| Crystal | Case | Functional | Remark | Core-electron binding energy shift ΔCEBE of O 1s from the O mean in the defect-free film [eV] |
|---|---|---|---|---|
| InGaZnO$_{4}$ (amorphous) | O atom (neighbours Zn at 1.94 Å (which has 4 O), Zn at 1.98 Å (4 O), Zn at 2.02 Å (5 O), Zn at 2.06 Å (4 O); 3.24 Å from the defect) at an O vacancy holding one H (charge -1; as H on metal; the missing O was bonded to 2 Ga and 1 Zn; nearest metals Ga at 1.9 Å, Zn at 2.5 Å, Ga at 2.9 Å, Ga at 3.1 Å and In at 3.6 Å) | HSE06 ΔSCF on r2SCAN geometries | not checked against measurements; a learned potential made the glass; metals trap two of the electrons, and in HSE06 such forms are almost never as stable as charge +1; includes a lasting rearrangement of the glass; without the cell's charged background, about 0.2 eV higher per unit of positive charge | -0.85 |